Calculated properties

When an Al atom (bonded to 8 Ti at 2.65 to 2.92 Å and 1 Hf at 3.13 Å; in the electrode's outer plane) in a stack of non-crystalline HfO2 confined between the (001) faces of two Ti3AlC electrodes is calculated with PBEsol ΔSCF on r²SCAN geometries (remark: atoms' shifts narrowly missed their lab check; one small model of the interface; the stack's own moments are left out), the Al 2p CEBE (zero at EF, scale calibrated to one measured line) is 72.14 eV.